| compound | space group | case | theory | workfunction [eV] |
|---|---|---|---|---|
| Ge3 Mn1 Mo1 Nb1 Zr3 | #71 | (001) surface plane | DFT-r2SCAN | 3.26 |
| LaNi4Si | Cmmm | (221) surface, no spin | DFT-r2SCAN | 3.62 |
| Nb6 O13 | #12 | (110) surface plane | DFT-r2SCAN | 3.68 |
| Al1 B4 N2 Ti3 | #194 | (10-16) surface plane | DFT-r2SCAN | 4.49 |
| A15 Zr3Au | #223 | (111) surface plane | DFT-r2SCAN | 3.41 |
| C2 Nb1 Zr1 | #194 | (10-14) surface plane | DFT-r2SCAN | 3.52 |
| Al2 Ge2 Hf1 | #164 | (10-10) surface plane | DFT-r2SCAN | 4.52 |
| Pt8Ag | P-31m | (10-10) surface | DFT-r2SCAN | 5.17 |
| P2 Zr1 | #62 | (111) surface plane | DFT-r2SCAN | 4.27 |
| C2 Hf3 Sn2 | #166 | (0001) surface plane | DFT-r2SCAN | 5.12 |
| TlPb7 | Fm-3m | (110) surface | DFT-r2SCAN | 3.77 |
| Ir1 Ru1 Y2 | #123 | (212) surface plane | DFT-r2SCAN | 3.27 |